tetragonal Ag4RuY5 (1 0 1) [P4/mmm, No. 123], d_slab = 10.3 Å | DFT (PBEsol) | surface energy 1.4 J/m2
Sr2IrGa2 [C2/m], (010) surface, 8.7 Å film | r2SCAN meta-GGA | work function 3.0 eV
orthorhombic Bi3YLa3Sb [Amm2, No. 38] | BLYP | density of states within about 0.4 eV of the Fermi level 0.173 states/eV per atom
trigonal ordered In0.5Al0.5B2N3 [P3m1, No. 156], substitutional Ga impurity at the Al site (Ga_Al), 1-in-4 replacement | r²SCAN+rVV10 | substitution energy 2.1 eV
rhombohedral Cd5MgS2Se4 [R3, No. 146], substitutional Zn impurity at the Cd site (Zn_Cd) (next to 1 S and 3 Se), 1-in-10 replacement | HSE06 hybrid DFT | calculated widest gap near the Fermi level 2.110 eV | calculated gap between filled and empty levels 2.110 eV
hexagonal Al3NiTi2 (10-10) [P63/mmc, No. 194], d_slab = 4.4 Å | DFT-LDA | density of states within about 0.2 eV of the Fermi level 1.119 states/eV per atom | spin polarisation near the Fermi level -0.91 % | largest spin moment on one atom 0.620 μB
tetragonal CdK2GeSe4 (1 0 0) [I-4, No. 82], d_slab = 7.5 Å | r2SCAN meta-GGA | ionization energy 5.6 eV
Zn7S6Te [Cm], neutral S vacancy (site 1 of 6), 42-atom cell | PBEsol+D3(BJ) | calculated widest gap near the Fermi level 1.212 eV | calculated gap between filled and empty levels 1.212 eV
hexagonal PbMgSSe [P-6m2, No. 187], substitutional Te impurity at the S site (Te_S) (next to 6 Mg), 1-in-8 replacement | M08-SO | calculated widest gap near the Fermi level 2.938 eV | calculated gap between filled and empty levels 2.938 eV
cubic ZnNiCoZr (1 1 0) [F-43m, No. 216], d_slab = 8.5 Å | DFT-LDA | density of states within about 0.2 eV of the Fermi level 0.714 states/eV per atom
monoclinic Mg3SeS2 [Pm, No. 6] | MS1 | formation energy -1.5 eV/atom
monoclinic InAgCd2S4 [Cm, No. 8] | HSE06 hybrid DFT | calculated band gap 1.3 eV
cubic Co4FeZr [F-43m, No. 216], substitutional Al impurity at the Fe site (Al_Fe), 1-in-4 replacement | r²SCAN+rVV10 | substitution energy -0.6 eV
triclinic Bi3Sb3S4Te5 [P1, No. 1] | r²SCAN+D3(BJ) | lattice constant a 4.184 Å | lattice constant b 10.25 Å | lattice constant c 11.03 Å | density 6.484 g/cm³ | mean distance to the nearest neighbour 2.827 Å | mean spacing of the layers 9.939 Å
tetragonal Ga3ZnCo4 [P4/mmm, No. 123] | PBEsol+DMFT | calculated band gap 0.0 eV
rhombohedral ordered YTe0.5Se0.5 [R3m, No. 160] | MS-B86bl (remark: doubtful) | density of states within about 0.4 eV of the Fermi level 0.354 states/eV per atom
V2Ni13 [P-1] | HISS | calculated band gap 0.0 eV
tetragonal ordered InP0.4As0.6 (1 0 0) [I-4m2, No. 119], d_slab = 8.5 Å | DFT-LDA | ionization energy 5.2 eV
Pb4SnSSe4 [C2/m], (110) surface, 8.1 Å film | MS-PBEl (remark: doubtful: it includes the strain energy of another functional's geometry) | surface energy 0.3 J/m2
IrRh4Al5 [P4/mmm] | SevenNet-l3i5 (machine-learned potential) | elastic constant C44 84.72 GPa | Poisson's ratio (Hill average) 0.397 | longitudinal speed of sound in a polycrystal 5.431 km/s | transverse speed of sound in a polycrystal 2.249 km/s | elastic Debye temperature 316.9 K
monoclinic MgSe2 (1 0 0) [C2/m, No. 12], d_slab = 9.2 Å | MS0 (remark: doubtful) | surface energy 0.3 J/m2
cubic ordered FrCl0.25Br0.75 [Pm-3m, No. 221] | HSE06 hybrid DFT | lattice constant a 7.431 Å
triclinic ordered SnGeSe1.75S1.25 [P1, No. 1] | r²SCAN+rVV10 | mean distance from S to its nearest neighbour 2.228 Å
tetragonal Au2Pd3Pt [P4/mmm, No. 123], neutral Pt-on-Au antisite defect (Pt_Au), 24-atom host supercell | r2SCAN meta-GGA | density of states within about 0.4 eV of the Fermi level 1.118 states/eV per atom
hexagonal Y8Te [P-62m, No. 189], neutral interstitial Xe (Xe_i), 27-atom host supercell | r2SCAN meta-GGA | density of states within about 0.4 eV of the Fermi level 1.059 states/eV per atom
ST12 Ge, substitutional Rh (Rh_Ge) (site 2 of 2), 1-in-24 replacement | optB86b-vdW (remark: doubtful: it includes the strain energy of another functional's geometry) | substitution energy 0.5 eV
orthorhombic InCr5V6 [Immm, No. 71] | SevenNet-l3i5 (machine-learned potential) | formation energy 0.0 eV/atom
Sn4AuPt2, (0001) thin film, roughly 9 angstroms thick, using the ordered phase's crystallographic axes, outermost tin atoms replaced by germanium | DFT (PBEsol) | work function 4.6 eV
hexagonal CrMoW2N4 [P-6m2, No. 187] | DFT (PBEsol) | density of states within about 0.4 eV of the Fermi level 0.533 states/eV per atom
Sb4Te3 [R-3m], S substituting for Te (3-fold site), 1 in 12 | HSE06 hybrid DFT | substitution energy 0.1 eV
orthorhombic ordered Pb2SnSTe1.5Se0.5 [Amm2, No. 38] | HSE06 hybrid DFT | formation energy -0.4 eV/atom
YRhCd4 [F-43m] | r2SCAN meta-GGA | Poisson's ratio (Hill average) 0.289 | longitudinal speed of sound in a polycrystal 4.188 km/s | transverse speed of sound in a polycrystal 2.280 km/s | elastic Debye temperature 278.0 K